Calculated properties

Formula & Space group & Case & Functional & Remark & Result \\
\hline
monoclinic B$_4$CoNi$_3$ & Pm & - & r2SCAN & - & near-Fermi-level density of states (DOS, window half-width ≈ 0.4 eV) 0.449 states/eV per atom; arithmetic mean of the Voigt and Reuss shear moduli 127.9 GPa; isotropic Young's modulus in the Voigt–Reuss–Hill (VRH) scheme 334.0 GPa; energy of mixing ΔE$_{mix}$ (reference states: CoB and NiB, both in space group Pnma) 6.277 meV per atom; Hill-averaged Poisson ratio 0.306; polycrystalline longitudinal elastic wave velocity v$_l$ 7.875 km/s \\
tetragonal Cu$_4$Pd$_5$ & I4/mmm & - & BEEF-vdW & - & near-Fermi-level density of states (DOS, window half-width ≈ 0.4 eV) 0.907 states/eV per atom \\
Sr3Ni4Cu4 & I-42m & Ca substituting for Sr, 1 in 9 & HSE06 & doubtful: the average over energy may be far from the value at the Fermi level itself, and can even change the other way & near-Fermi-level density of states (DOS, window half-width ≈ 0.4 eV) 0.259 states/eV per atom \\
hexagonal AlBNi$_3$Y & P6/mmm & neutral nickel vacancy, 36-atom supercell & LDA & - & near-Fermi-level density of states (DOS, window half-width ≈ 0.4 eV) 0.599 states/eV per atom \\
cubic ordered Hf$_{0.5}$Zr$_{0.5}$V$_2$ & F$\bar{4}$3m & molybdenum incorporated on the hafnium sublattice, site fraction 1/4 & PBEsol & - & near-Fermi-level density of states (DOS, window half-width ≈ 0.4 eV) 1.646 states/eV per atom \\
monoclinic Ca$_3$Ga$_9$Pt$_2$ & C2/m & - & PBEsol & - & near-Fermi-level density of states (DOS, window half-width ≈ 0.4 eV) 0.324 states/eV per atom \\
CsRbCd$_{2}$Sb$_{2}$ & P4mm & point defect Te$_\text{Sb}$ (site 1 of 2), 1-in-8 replacement & PBEsol & - & near-Fermi-level density of states (DOS, window half-width ≈ 0.4 eV) 0.105 states/eV per atom \\
orthorhombic Sc$_3$Se & Pnma & - & HISS & - & near-Fermi-level density of states (DOS, window half-width ≈ 0.4 eV) 0.604 states/eV per atom \\